DFT results

With r²SCAN+DMFT on the frontier bands at 600 K, paramagnetic, we obtain for Cs2VSe3 in C2/m, #12 (bands: r2scan, kelvin: 600) a screened local moment along a single axis in paramagnetic frontier-band DMFT of 0.0 μ_B.
With r²SCAN+DMFT on the frontier bands at 600 K, paramagnetic, we obtain for RuTaO4 in I41md (bands: r2scan, kelvin: 600) a screened local moment along a single axis in paramagnetic frontier-band DMFT of 0.9 μ_B.